Computed values

β-Si$_3$N$_4$(0001) with mixed OH/NH termination (6.0 and 6.0 groups per nm², respectively), reaction O-H* + HfI4 → O-HfI3* + HI, 1.50 nm² supercell by HSE06-D3(BJ)//r2SCAN+rVV10 (remark: r2SCAN+rVV10 missed its lab check on barriers; a lower path may exist; includes a surface proton's move; the slab has a lower form) => activation barrier (from the adsorbed state) 1.79 eV
a-SiO$_2$ with an OH site density of 4.1 sites/nm², reaction [C4H12NSi]* + Mo(C6H6)2 → [C4H12NSi]Mo(C6H6)* + C6H6 at a full inhibitor layer of bis(dimethylamino)dimethylsilane (bound by SiMe2(NMe2)2 + H* → SiC4H12N* + C2H7N; 2.1 per nm²), 1.45 nm² supercell by ωB97M-V//r2SCAN+rVV10 (remark: not checked against measurements; from a constrained structure, not a true saddle; one patch of a glass that a learned potential made; the slab has a lower form) => activation barrier (from the adsorbed state) 1.78 eV
silicon (100) surface, 2×1 dimer reconstruction, with one hydrogen atom on each dimer atom, reaction Si-H* + Mo(MeCp)(CO)2(NO) → Si-Mo(CO)2(NO)* + MeCpH (Mo(MeCp)(CO)2(NO) = dicarbonyl(methylcyclopentadienyl)(nitrosyl)molybdenum), 1.18 nm² supercell by optB88-vdW//r2SCAN+rVV10 (remark: r2SCAN+rVV10 missed its lab check on barriers) => activation barrier (from the adsorbed state) 2.07 eV, transition-state energy (relative to the separated reactants) 1.34 eV
2×1-reconstructed clean Si(001), reaction NH3(g) → NH2* + H* (dissociative adsorption) at neighbouring atoms of two dimers in one row (bare Ge and bare Ge), 2.36 nm² surface cell by HSE06-D3(BJ)//r2SCAN+rVV10 (remark: r2SCAN+rVV10 missed its lab check on barriers; a state with two lone dangling bonds may have a lower, spin-polarized form; the adsorbed state is at another site) => activation barrier (from the adsorbed state) 1.78 eV
hydroxylated m-HfO$_2$($\bar{1}$11) with 2.3 terminal OH and 2.3 μ-OH per nm², etch step *Hf + *OH + HCl(g) + H2O(g) → *Hf-Cl + H2O(g) + H2O(g) (HCl turning OH into H2O, with H2O as the proton's relay), 1.31 nm² surface cell by r2SCAN+rVV10 (remark: not checked against measurements; no saddle was found; the barrier from the intact adsorbed state is unknown) => activation barrier (from the start of the path) 0.00 eV
clean a-Al$_2$O$_3$ surface, reaction MoOCl4 → MoOCl3* + Cl*, 1.11 nm² supercell by r2SCAN+rVV10 (remark: this method missed its lab check on barriers; one patch of a glass that a learned potential made; the adsorbed molecule has a nearly broken bond) => activation barrier (from the adsorbed state) 0.95 eV
Ge(111) surface with each topmost Ge atom bonded to one H atom, etch step (*Ge)3GeF + H2O(g) → (*Ge)2GeF(OH) + *GeH (H2O breaking the Ge-Ge back bond), 1.25 nm² surface cell by r2SCAN+rVV10 (remark: this method missed its lab check on barriers) => activation barrier (from the adsorbed state) 1.89 eV, transition-state energy (relative to the separated reactants) 1.58 eV, reverse barrier 1.08 eV
clean Si(001)-(2×1) with a single subsurface C dopant atom just under the site, reaction Si2H6(g) → Si2H5* + H* (dissociative adsorption) at the two atoms of one dimer (bare Si and bare Si), 2.36 nm² surface cell by rev-vdW-DF2//r2SCAN+rVV10 (remark: r2SCAN+rVV10 missed its lab check on barriers) => activation barrier (from the adsorbed state) 0.25 eV, transition-state energy (relative to the separated reactants) -0.33 eV, reverse barrier 1.97 eV, overall barrier (largest rise from any state to a later one) 0.25 eV